Calculated properties

When Sr3PbBr6Cl2 (space group C2/m) is calculated with r2SCAN shifted to the HSE06 gap + spin-orbit coupling, the refractive index in the long-wavelength limit is 1.84, the electronic contribution to the dielectric constant is 3.38, the RI at 589 nm is 1.89, the birefringence Δn at long wavelengths is 0.049, the double refraction for 589 nm light is 0.054 and the Abbe value is 20.